*CH3N(C)CH2C + *O → *CH3N(C)CHC + *OH on Ni(111) / rev-vdW-DF2 (remark: this method missed its lab check) / activation barrier from the separately adsorbed reactants: 1.08 eV
orthorhombic Ni2Si (Pnma), F in an interstitial position, P_HF = P_H2 = 1 bar, solid solution only, compounds not considered / r2SCAN (remark: not checked against measurements) / log10 of the solubility in F atoms per host atom (100 °C): -56.4 / log10 of the solubility in F atoms per host atom (400 °C): -33.4 / log10 of the solubility in F atoms per host atom (800 °C): -22.6
a-InGaZnO4 (cooled at 270 K/ps) with interstitial H, charge +1, hydroxyl O bonded to Ga at 1.85 and 1.99 Å, next O at 1.71 Å from H / r2SCAN (remark: a learned potential made the glass; this method's wavenumbers just missed their lab check) / harmonic O-H stretch wavenumber: 3356 cm-1 / O-H bond length: 0.982 Å / Bader charge of H: 0.62 e
tetragonal P42/nmc phase of HfO2 with La on 6.25% of the cation sublattice, 1.56% of O sites vacant for charge compensation and a further 3.12% vacant without compensation, zero pressure, one Hf30La2O61 SQS / r²SCAN+rVV10 (remark: the tetragonal cell is distorted, and is tetragonal only on average) / density: 10.230 g/cm³ / effective polar phonon frequency: 240 cm-1
C2H4 adlayer on the Ir(211) surface, cell cross-section 1.09 nm^2 / RPBE//rev-vdW-DF2 (remark: a forced packing, past saturation) / mean adsorption energy per adsorbate (negative if bound) (7.3 per nm²): 0.00 eV / mean adsorption energy per adsorbate (negative if bound) (8.2 per nm²): 0.54 eV
SiF4 on unpassivated, bare Ru(0001), intact molecule, surface coverage 0.99 nm^-2 / rev-vdW-DF2 (remark: the same calculation in r2SCAN+rVV10 missed its lab check) / adsorption energy (negative if bound): -0.21 eV
cubic In2O3, C dopant on an O site paired with an O vacancy defect, charge state 0 / r2SCAN / Bader charge of In (one atom 1.8 Å from the defect's centre, the lower in value of 2 sorts there): 1.52 e / Bader charge of In (one atom 1.8 Å from the defect's centre, the higher in value of 2 sorts there): 1.62 e / Bader charge of O (one atom 2.8 Å from the defect's centre): -1.28 e / Bader charge of O (one atom 2.9 Å from the defect's centre): -1.29 e / Bader charge of In (one atom 3.0 Å from the defect's centre): 1.76 e / Bader charge of In (one atom 3.1 Å from the defect's centre): 1.75 e
clean Si(001)-(2×1) with rebonded SB steps, reaction GeH4(g) → GeH3* + H* (dissociative adsorption) at two neighbouring rebonded atoms at a step's foot (bare Si and bare Si), periodic surface cell, 4.73 nm² / rev-vdW-DF2//r²SCAN+rVV10 (remark: not checked against measurements; other bonds change too; the steps were kept buckled, though a level form with spins is lower in some methods) / adsorption energy before reaction (negative if bound): -0.50 eV
ionizing collision of an electron with a free COS molecule producing CO + S⁺ + 2e / B2GP-PLYP-D3(BJ)//ωB97X-D3(BJ) (remark: not checked against measurements) / thermochemical threshold energy at 0 K: 13.48 eV
gaseous Mo(NtBu)Me⁻, triplet, anion of: (tert-butylimido)(methyl)molybdenum / PBE0-D3(BJ)//ωB97X-D3(BJ) / electronic energy of the quintet relative to the triplet: 0.17 eV
ligand-exchange pathway from GaF3 + SiH2Cl2 to GaClF2 + SiH2ClF in the gas phase / ωB97X-D3(BJ) / Ga-F distance (reacting bond in the first reactant): 1.73 Å / Ga-F Mayer bond order (reacting bond in the first reactant): 1.06 / Hirshfeld charge on the Ga in the first reactant: 0.83 e / Si-Cl distance (reacting bond in the second reactant): 2.04 Å / Si-Cl Mayer bond order (reacting bond in the second reactant): 1.18 / Hirshfeld charge on the Si in the second reactant: 0.35 e
polar orthorhombic (Pca21) HfO2 with Gd on 3.12% of the cation sites and Nb on 3.12% of the cation sites, no applied stress, one quasirandom Hf30GdNbO64 supercell, single-domain homogeneous reversal by way of the T phase (P4_2/nmc) / r2SCAN (remark: the same calculation in r2SCAN+rVV10 missed its lab check; real films switch at far lower fields) / intrinsic coercive field from the path's steepest slope (forward): 16.7 MV/cm / intrinsic coercive field from the path's steepest slope (backward): 15.9 MV/cm
amorphous oxide with a metal composition of In:Ga:Zn = 5:1:3, O atom (bonded to 3 In and 1 Zn; 2.84 Å from the defect) at an O vacancy holding two H (charge 0; as two H on metals; the missing O was bonded to 2 In and 1 Zn; nearest metals In at 2.1 Å, In at 2.1 Å, Zn at 2.2 Å, In at 3.2 Å and Zn at 3.2 Å) / LAK on r²SCAN geometries (remark: such values missed their lab check; a learned potential made the glass) / quadrupole coupling C_Q of ¹⁷O: -2.08 MHz
amorphous Ta2O5 with 4.7 OH/nm², reaction [C5H7O2]* + Ru(EtCp)2 → EtCp* + [C5H7O2]Ru(EtCp)* (Ru(EtCp)2 = bis(ethylcyclopentadienyl)ruthenium) at a full inhibitor layer of acetylacetone (enol) (bound by Hacac + OH* → C5H7O2* + H2O; 3.1 per nm²), simulation cell cross-section 1.27 nm² / HSE06-D3(BJ)//r²SCAN+rVV10 (remark: not checked against measurements; one patch of a glass that a learned potential made; the slab has a lower form) / reaction energy (from the separated reactants to the adsorbed products): 2.70 eV
amorphous Al2O3 with 7.2 OH/nm², reaction SiMe3(OMe) → SiMe3* + OMe* (SiMe3(OMe) = methoxytrimethylsilane), 1.11 nm² slab cell, gas phase at 10 Pa / transition-state theory on r²SCAN+rVV10 (remark: this method missed its lab check on sticking probabilities; one patch of a glass that a learned potential made; the slab has a lower form; with estimated vibrations) / log10 of the prefactor of the reaction from the adsorbed state in s⁻¹ (250 °C): 12.7 / log10 of the rate constant of the reaction from the adsorbed state in s⁻¹ (250 °C): 2.2
gas-phase dissociative ionization e⁻ + SeH(OEt) → Se(OEt) + H⁺ + 2 e⁻ / r²SCAN-D4//ωB97X-D3(BJ) (remark: not checked against measurements) / thermochemical threshold energy at 0 K: 16.49 eV
α-quartz SiO2 (P3221), Hg dopant on a Si site, total spin moment of 1 μB in the -1 charge state and 0 μB in the -2 charge state, with a metastable structure in the -1 charge state / HSE06 / mass-weighted displacement ΔQ between the charge states (-1/-2): 4.76 amu^½ Å / largest displacement of an atom between the charge states (-1/-2): 0.53 Å
the gas-phase dissociative electron attachment e⁻ + SiCl(NH2)2 → Si(NH2)2 + Cl⁻ / ωB97M-V//ωB97X-D3(BJ) (remark: not checked against measurements) / thermochemical threshold energy at 0 K: -0.95 eV
Sn-site Be in free-standing 1T-SnS2 single layer / rev-vdW-DF2 (remark: one charge is never the lowest in HSE06 (negative U); such values missed their lab check) / transition level above valence band (0/-1): 2.02 eV / transition level below conduction band (0/-1): -0.54 eV / transition level relative to the vacuum level (0/-1): -4.92 eV / transition level above valence band (-1/-2): 1.56 eV / transition level below conduction band (-1/-2): -0.08 eV / transition level relative to the vacuum level (-1/-2): -5.38 eV
gaseous ZnCl(iPr-amd), name: chloro(N,N'-diisopropylacetamidinato)zinc / ωB97X-D3(BJ) / Hirshfeld charge on the Zn atom: 0.51 e / Hirshfeld charge on the Cl atom: -0.36 e / Hirshfeld charge on the N,N'-diisopropylacetamidinato ligand: -0.15 e
single Cu adatom on Ni_1ML/Cu(100) (pseudomorphic) / transition-state theory on PBEsol (remark: not checked against measurements; the added element's arrangement is assumed) / rate per path of hopping in the easiest direction (25 °C): 4.0 s⁻¹ / rate per path of hopping in the easiest direction (100 °C): 1000 s⁻¹ / rate per path of hopping in the easiest direction (250 °C): 580000 s⁻¹ / rate per path of hopping in the easiest direction (400 °C): 1.9e+07 s⁻¹
Mg_i in a-SiN:H ([H] = 20 at.%), average of the lowest-energy sites of the cells / HSE06 on r²SCAN geometries (remark: not checked against measurements; the glass is a bond-switching model; the guest binds to a flaw of the glass in some cells; a charge between them is left out, as it didn't stay on the guest) / transition level above valence band (+2/0): 2.27 eV
tetragonal P42/nmc Hf0.5Zr0.5O2 with Lu substituting 18.8% of the cation sites and charge-compensating vacancies on 4.69% of the O sites, zero pressure, one Hf13Zr13Lu6O61 SQS / LDA (remark: the same calculation in r2SCAN+rVV10 missed its lab check; the polar phase is strongly distorted; nearer to cubic than to tetragonal) / energy relative to the polar Pca21 phase: -60.8 meV per formula unit
cyclo[CH2CH2CH2CH2CH2CH2CH2CH2] on Si-terminated IrSi(011) (axes b < a < c) / optB88-vdW//rev-vdW-DF2 (remark: the same calculation in rev-vdW-DF2 missed its lab check on binding energies) / harmonic free energy of adsorption at 10 Pa (200 °C): 0.44 eV / harmonic free energy of adsorption at 10 Pa (300 °C): 0.69 eV / harmonic free energy of adsorption at 10 Pa (400 °C): 0.93 eV
wurtzite CdSe (P63mc), Zn on Cd's site / r²SCAN+rVV10 with HSE06 band edges / only stable charge: 0.00 e
C2/W(110) / rev-vdW-DF2 / shortest bond from adsorbate C to surface W: 2.06 Å / C-C bond length within the adsorbate: 1.36 Å
aqueous Ge-H bond breaking on germanium (Ge(GeH3)2F-H cluster) with HF as the etching species, microsolvated by 3 extra waters, 1 mol/L etchant, associative route / PBE0-D3(BJ)/SMD//B3LYP-D4 (remark: this method missed its lab check; in ωB97M-V/SMD it lies below a neighboring minimum, so is no barrier from that side) / Gibbs energy of the first transition state relative to the separated reactants (Ge-F forms and 2 H transfers, 25 °C): 42.6 kJ/mol
elementary step CH3I* → CH3* + I* on Si-terminated MoSi2(10-11) (hexagonal phase) / RPBE//rev-vdW-DF2 (remark: not checked against measurements; the surface itself rearranges) / reaction energy (each species adsorbed separately): -1.49 eV
gas-phase electron-impact dissociative ionization e + SeOF → SeO⁺ + F + 2e / ωB97M-V//ωB97X-D3(BJ) (remark: not checked against measurements) / thermochemical threshold energy at 0 K: 13.41 eV
one Ga atom on free-standing monolayer 1H-WS2 with two S vacancies, one in each face and as close as they can be, at the transition state for passing through / r²SCAN+rVV10 / distance from the sheet's mid-plane: 0.97 Å / Bader charge of Ga: 0.08 e / Hirshfeld moment of Ga: 0.05 μB / net spin moment: 1 μB / shortest Ga-W distance: 2.42 Å / deformation energy of the sheet: 5.21 eV
orthorhombic HfSi2 (Cmcm), Si-on-Hf antisite defect / RPBE + dilute-defect thermodynamics (remark: not checked against measurements) / effective formation energy at low temperature (stoichiometric crystal): 1.45 eV
the aqueous half-reaction [VO(OH)3] + H2O + H⁺ + e⁻ ⇌ [VO(OH)2(H2O)2] / ωB97M-V/SMD//B3LYP-D4 with 12 explicit outer waters (remark: the method's mean absolute error on like measurements is 0.19 V) / standard reduction potential vs SHE: 0.92 V